Within DFT (r2SCAN), La4Mg (I4/m) is found to have a shear modulus of 16 GPa and a modulus of elasticity of 39 GPa.
LaSiH (Cmcm, #63) (temperature: 300, mass of: Si, mass: 72.6) was studied in Boltzmann equation in r2SCAN, with Si's mass set to 72.6, where its mean relative phonon linewidth at 300 K (BTE, r2SCAN, one element's mass changed) equals 0.65 %, its wave-like tunneling fraction of the lattice thermal conductivity at 300 K from the Boltzmann transport equation in r2SCAN with the mass of one element altered equals 0.58 %, its Γ$_{4ph}$/Γ$_{total}$ of heat-carrying phonons at 300 K (r2SCAN, BTE, mass of one element changed) equals 7.8 % and its Λ$_{50}$ at 300 K (phonon BTE, r2SCAN, mass of one element changed) equals 54.3 nm.
AuInSe2 (I-42m) was studied in DFT (r2SCAN), where its crystallographic density D$_x$ equals 6.74 g cm⁻³, its signed distance to the hull of all other phases (positive above) equals -9 meV per atom and its cohesive energy equals 3.19 eV atom⁻¹.
BaAs (P-62m) was studied in DFT (r2SCAN), where its BTE-calculated LTC along the a axis at 300 K using r2SCAN equals 2.23 W/(m K), its lattice thermal cond. κ$_{latt}$ ∥ b (T = 300 K, r2SCAN, Boltzmann eq.) equals 2.23 W/(m K), its c-axis κ$_{lat}$ at 300 K from first-principles Boltzmann transport (r²SCAN) equals 2.10 W/(m K), its cutoff MFP giving half of the total lattice thermal conductivity at 300 K by the BTE with the r2SCAN meta-GGA equals 21.1 nm, its isotopically pure average lattice thermal conductivity at 300 K (r2SCAN, BTE) equals 2.19 W/(m K) and its four-phonon contribution to the total scattering rate of heat-carrying phonons at 300 K (BTE, r2SCAN) equals 7.6 %.